DFT results

InP (F-43m) with Sn on 3.12% of the In sites (6.1×10²⁰ cm⁻³) (periodic array of neutral dopants, at the undoped r2SCAN+rVV10 lattice, no spin-orbit coupling) was studied in DFT-r2SCAN (remark: the same calculation in HSE06 missed its lab check), where its calculated ΔE$_{g}$ (undoped host, same electron density, jellium background) equals -0.010 eV. ZnO:Y (P63mc, [Y] = 1.2×10²¹ cm⁻³, 2.78% of Zn sites) (without spin-orbit coupling, periodic arrangement of neutral dopant atoms, undoped bulk r2SCAN cell dimensions) was studied in DFT-r2SCAN (remark: the same calculation in HSE06 missed its lab check), where its calculated ΔE$_{g}$ (undoped host, same electron density, jellium background) equals -0.025 eV, its optical bandgap increase of the undoped host with as many excess electrons in a homogeneous neutralizing background equals 1.335 eV, its optical mass of the pristine host at the same free-electron density with compensating jellium equals 0.469 m_e and its bare free-carrier plasmon energy of the impurity-free host with the same number of added electrons in jellium equals 1.86 eV. Within DFT-r2SCAN, InP:C (F-43m, N_C = 6.1×10²⁰ cm⁻³, 3.12% of P sites) (periodically arranged neutral impurities, cell dimensions from r2SCAN+rVV10 for the undoped crystal, no spin-orbit interaction) (remark: the same calculation in HSE06 missed its lab check) is found to have a calculated band-gap change ΔE$_{g}$ for jellium hole doping of the pure host to the same carrier concentration of 0.012 eV, a blue shift of the absorption edge of the undoped host at the same hole concentration in jellium of 0.336 eV, an optical effective mass of the undoped host with the same number of holes in a jellium background of 0.515 m_e and an unscreened ħω_p (undoped host, same hole concentration in jellium) of 1.28 eV. germanium-doped R3m InGaZnO$_{4}$ with a dopant concentration of 3.1×10²¹ cm⁻³ (25% of the indium sites) (crystal with separate Ga and Zn layers, neutral dopants in a periodic supercell, undoped r2SCAN lattice parameters, without SOC) was studied in HSE06 on r2SCAN geometries (remark: this method missed its lab check), where its calculated ΔE$_{g}$ (undoped host, same electron density, jellium background) equals -0.244 eV, its optical bandgap increase of the undoped host with as many excess electrons in a homogeneous neutralizing background equals 1.878 eV, its optical mass of the pristine host at the same free-electron density with compensating jellium equals 0.610 m_e and its bare free-carrier plasmon energy of the impurity-free host with the same number of added electrons in jellium equals 2.63 eV.